Relaxed structures from a DFT study of the gas-phase protolysis InF3 + (CH3)3CNH2 → In((CH3)3CNH)F2 + HF

They can include metastable forms and fragments. Learned potentials proposed many of the starting structures.

A free molecule (4 C, 2 F, 10 H, 1 In and 1 N atoms, singlet), relaxed in ωB97X-D3(BJ):
18
pbc="F F F"
In 1.225 2.202 -0.597
C -0.006 -0.995 -1.186
H 0.02 -2.089 -1.053
H -0.765 -0.76 -1.95
H 0.981 -0.684 -1.573
C -0.32 -0.27 0.131
C 0.786 -0.546 1.154
H 0.567 -0.033 2.103
H 1.769 -0.199 0.787
H 0.877 -1.624 1.352
C -1.673 -0.741 0.679
H -1.663 -1.825 0.87
H -1.909 -0.22 1.62
H -2.481 -0.533 -0.042
N -0.403 1.19 -0.061
H -1.241 1.467 -0.557
F 1.162 4.017 -1.286
F 3.073 1.643 -0.391

The reactants' complex (4 C, 3 F, 11 H, 1 In and 1 N atoms, singlet), relaxed in ωB97X-D3(BJ):
20
pbc="F F F"
In -2.359 1.124 0.023
F -2.785 1.423 1.91
F -2.374 2.668 -1.179
F -2.953 -0.575 -0.743
C -0.067 -1.314 0.882
H -1.128 -1.468 0.63
H 0.012 -1.054 1.951
H 0.456 -2.27 0.728
C 0.559 -0.23 0.003
C 0.343 -0.53 -1.481
H 0.733 0.286 -2.111
H 0.873 -1.452 -1.757
H -0.726 -0.676 -1.704
C 2.048 -0.058 0.319
H 2.493 0.745 -0.291
H 2.595 -0.988 0.103
H 2.203 0.186 1.383
N -0.152 1.056 0.308
H 0.233 1.813 -0.256
H -0.004 1.314 1.283
